wurtzite GaN, Tc on Ga's site, charge +2, spin 1, about C3v symmetry, nucleus: Ga with 4 N at 1.92 to 2.04 Å, 3.21 Å from the atom with the most spin, mean of 3 alike
functional: DD-PBE0 on HSE06 geometries
remark: the isotropic part lacks core polarization
isotropic hf interaction constant a of ⁶⁹Ga: 33.9 MHz
⁶⁹Ga anisotropic hyperfine parameter b (A∥ = a + 2b): 3.48 MHz